DFT results

hybrid DFT (HSE06) predicts that the (010) surface of BaSi (space group Pnma) (8.1 Å film) (remark: doubtful: it includes the strain energy of another functional's geometry) has a γ_surf of 0.59 J m-2. PET-OMat-S (machine-learned potential) gives orthorhombic niobium platinum germanide NbPtGe(001) (space group Pnma, orthorhombic) (7.5 Å film) a γ_surf of 1.74 J m-2. TM gives the (0001) surface plane of hexagonal RhZn2Ga intermetallic (space group P63/mmc, hexagonal) (15.8 Å film) (remark: doubtful: it includes the strain energy of another functional's geometry) a γ_surf of 1.43 J m-2. vdW-DF2 gives the (100) surface of HfNb2IrO8 (space group Cmmm) (10.2 Å film) (remark: doubtful: it includes the strain energy of another functional's geometry) a γ_surf of 1.65 J m-2. DFT-PBEsol predicts that the (110) surface plane of tetragonal Sc4NiCu3 intermetallic (space group P4/mmm, tetragonal) (4.5 Å film) has a γ_surf of 1.36 J m-2. PET-OMat-S (machine-learned potential) gives tetragonal zirconium germanide Zr2Ge(100) (space group I4/mmm, tetragonal) (3.9 Å film) a γ_surf of 1.64 J m-2. hybrid DFT (HSE06) predicts that orthorhombic indium iodide InI2(001) (space group Pnna, orthorhombic) (5.5 Å film) has a γ_surf of 0.02 J m-2. r2SCAN+rVV10 predicts that the (101) surface plane of tetragonal Fe2Ni3Cu intermetallic (space group P4/mmm, tetragonal) (12.1 Å film) (remark: doubtful: it includes the strain energy of another functional's geometry) has a γ_surf of 2.73 J m-2. DFT-PBEsol gives monoclinic Cs2Ge3Te5(010) (space group C2/m, monoclinic) (8.7 Å film) a γ_surf of 0.23 J m-2. DFT (LDA) gives tetragonal cesium potassium sulfide CsKS(100) (space group P4/nmm, tetragonal) (15.1 Å film) (remark: doubtful: it includes the strain energy of another functional's geometry) a γ_surf of 0.27 J m-2. hybrid DFT (HSE06) predicts that monoclinic beryllium zinc sulfide BeZnS2(010) (space group Cm, monoclinic) (9.0 Å film) has a γ_surf of 0.49 J m-2. DFT (r2SCAN) gives the (010) surface plane of orthorhombic Ag2CuAl2 intermetallic (space group Imm2, orthorhombic) (3.8 Å film) a γ_surf of 1.25 J m-2. AM05 gives orthorhombic ordered Mg0.2Cd0.2Hg0.6Te(010) (space group Imm2, orthorhombic) (9.2 Å film) (remark: doubtful: it includes the strain energy of another functional's geometry) a γ_surf of 0.24 J m-2. SOGGA gives monoclinic zirconium cobalt germanide Zr2CoGe(001) (space group P21/m, monoclinic) (13.7 Å film) (remark: doubtful: it includes the strain energy of another functional's geometry) a γ_surf of 1.98 J m-2. DFT-PBEsol predicts that rhombohedral ZnInPS(11-20) (space group R3m, rhombohedral) (16.0 Å film) has a γ_surf of 0.52 J m-2. DFT-PBEsol gives the (10-10) surface plane of trigonal RuCo3 intermetallic (space group P-3m1, trigonal) (8.9 Å film) a γ_surf of 2.57 J m-2.